We ran r2SCAN+rVV10 on Pt(001) on CaF2(111) (fluorite structure) (remark: this method failed a lab check: a work of adhesion's change between two substrates) and found that its work of separation is 0.520 J/m², its work of adhesion (at most twice the metal's surface energy) is 0.522 J/m² and its contact angle is 142 degrees.
We ran r2SCAN+rVV10 on tetragonal AlInP$_{2}$ (112) [zincblende (110)] on a cubic Si (100) substrate, fit 4 and found that its work of separation is 1.51 J/m², its shortest distance across is 2.24 Å and its interface dipole is -0.0880 eV.
When cubic RuAl (110) on a tetragonal CrO$_{2}$ (110) substrate is calculated with r2SCAN+rVV10, the work of separation is 3.37 J/m², the shortest distance across is 1.78 Å and the contact potential is -1.25 eV.
We ran r2SCAN+rVV10 on fcc Ag (100) on a cubic SrTe (100) substrate (remark: this method failed a lab check: work of separation) and found that its work of separation is 0.821 J/m².
When Pnma GdScO3(001) on I-42d CuInS2(110), fit 2 is calculated with r2SCAN+rVV10, the work of separation is 1.12 J/m², the shortest distance across is 2.09 Å and the interface dipole is -0.842 eV.
We ran r2SCAN+rVV10 on fluorite CaF$_{2}$ (110) on a hexagonal ZnO (11$\bar{2}$0) substrate, fit 3 and found that its work of separation is 0.748 J/m², its shortest distance across is 2.00 Å and its interface dipole is -1.19 eV.
When fcc Ni (110) on an orthorhombic CaB$_{2}$O$_{4}$ (001) substrate is calculated with r2SCAN+rVV10 (remark: this method failed a lab check: work of separation), the work of separation is 0.897 J/m².
We ran r2SCAN+rVV10 on Pnma GdScO3(001) on R3c BiFeO3(11-20), fit 2 and found that its work of separation is 2.87 J/m², its shortest distance across is 1.97 Å and its interface dipole is -0.813 eV.
We ran r2SCAN+rVV10 on tetragonal Sn (100) on a B2 TiRe (110) substrate and found that its work of separation is 3.23 J/m², its shortest distance across is 2.77 Å and its contact potential is -0.740 eV.
We ran r2SCAN+rVV10 on a CuPd (110)/Al$_{2}$O$_{3}$ (100) (β-gallia structure) stack (remark: this method failed a lab check: a work of adhesion's change between two substrates) and found that its work of separation is 0.790 J/m², its work of adhesion (at most twice the metal's surface energy) is 0.795 J/m² and its contact angle is 126 degrees.
We ran r2SCAN+rVV10 on cubic FeRh (111) on a fcc Cu (111) substrate and found that its work of separation is 3.44 J/m², its shortest distance across is 2.41 Å and its contact potential is -0.359 eV.
We ran r2SCAN+rVV10 on P21/c SrNb2O6(101) on P42/mnm GeO2(100) and found that its work of separation is 1.04 J/m², its shortest distance across is 1.87 Å and its interface dipole is -1.29 eV.
We ran r2SCAN+rVV10 on tetragonal BaS$_{3}$ (100) on a hexagonal MoTe$_{2}$ (0001) substrate and found that its work of separation is 0.276 J/m², its shortest distance across is 3.09 Å and its interface dipole is 0.0920 eV.
We ran r2SCAN+rVV10 on hexagonal LaGa$_{2}$ (0001) on a C15 LuIr$_{2}$ (100) substrate and found that its work of separation is 3.06 J/m², its shortest distance across is 2.42 Å and its contact potential is -0.623 eV.
When Pm-3m NiAl(111) on Cmcm AgCuS(100) is calculated with r2SCAN+rVV10 (remark: this method failed a lab check: work of separation), the work of separation is 2.09 J/m².
We ran r2SCAN+rVV10 on bilayer TaNi$_{2}$Te$_{3}$ (remark: this method failed a lab check: work of separation) and found that its work of separation is 0.351 J/m².
We ran r2SCAN+rVV10 on orthorhombic PtGe (101) on a cubic CuCl (110) substrate (remark: this method failed a lab check: work of separation) and found that its work of separation is 0.879 J/m².
We ran r2SCAN+rVV10 on cubic C (100) on a β-Mg$_{2}$V$_{2}$O$_{7}$ (010) substrate and found that its work of separation is 1.63 J/m², its shortest distance across is 1.37 Å and its interface dipole is 0.178 eV.
We ran r2SCAN+rVV10 on tetragonal Sn (100) on a cubic ErSb (100) substrate and found that its work of separation is 0.804 J/m², its shortest distance across is 3.08 Å and its contact potential is -0.0173 eV.
When orthorhombic FeB (001) on a tetragonal AlInP$_{2}$ (001) [zincblende (100)] substrate is calculated with r2SCAN+rVV10 (remark: this method failed a lab check: work of separation), the work of separation is 1.68 J/m².
When cubic RbH (110) on a cubic CdSe (110) substrate, fit 3 is calculated with r2SCAN+rVV10, the work of separation is 1.04 J/m², the shortest distance across is 1.83 Å and the interface dipole is -3.09 eV.
When cubic BeS (110) on an orthorhombic RuAs$_{2}$ (010) substrate is calculated with r2SCAN+rVV10, the work of separation is 0.277 J/m², the shortest distance across is 2.27 Å and the interface dipole is -0.109 eV.
When β-Mg$_{2}$V$_{2}$O$_{7}$ (001) on a tetragonal HfO$_{2}$ (001) substrate is calculated with r2SCAN+rVV10, the work of separation is 1.13 J/m², the shortest distance across is 1.96 Å and the interface dipole is -0.975 eV.
When antifluorite Na$_{2}$O (111) on a tetragonal CuGaSe$_{2}$ (101) substrate, fit 2 is calculated with r2SCAN+rVV10, the work of separation is 0.576 J/m², the shortest distance across is 1.84 Å and the interface dipole is -1.96 eV.